First-principles data

Formula, Symmetry, Functional, net magnetic moment μ [μ_B/atom]
NaLiV2Mo2O12, P-1, r²SCAN+rVV10, 0.00
MgCo2(AsO4)2, C2/m, r²SCAN+U, 0.00
Y2Si2O7, P41212, r²SCAN, 0.00
SnF4, I4/mmm, optB86b-vdW, 0.00